DFT results

| Compound | Symmetry | System | Theory | Remark | ⁶⁷Zn isotropic hyperfine interaction A_iso [MHz] | ⁶⁷Zn anisotropic hyperfine constant b (A∥ = a + 2b) [MHz] |
|---|---|---|---|---|---|---|
| wurtzite ZnO | P63mc | N on O's site, charge +1, spin 1, about C1 symmetry, nucleus: Zn with 3 O at 1.92 Å and 1 N at 2.19 Å, 2.19 Å from the atom with the most spin, mean of 2 alike | DD-PBE0 on HSE06 geometries | this charge is never the stable one; the isotropic part lacks core polarization | -24.8 | 4.32 |